DFT results

We ran RPBE//rev-vdW-DF2 on the reaction CH3OH* + Cl* → CH3O* + HCl* on Rh(111) precovered with 6.0 Cl per nm² (1.01 nm² cell) and found that its ETS − EIS, with the reactants adsorbed separately as the initial state is 1.48 eV and its Ea,rev (from separately adsorbed products) is 0.32 eV.

We ran r²SCAN+rVV10//rev-vdW-DF2 on the step from cyclo[C(CH2CH3)(O)CCCHCH]* and O* (initial state) to cyclo[C(CH2CH3)(O)CCCCH]* and OH* (final state) on the Ru(10-15) facet (remark: the same calculation in rev-vdW-DF2 missed its lab check) and found that its ETS − EIS, with the reactants adsorbed separately as the initial state is 1.90 eV.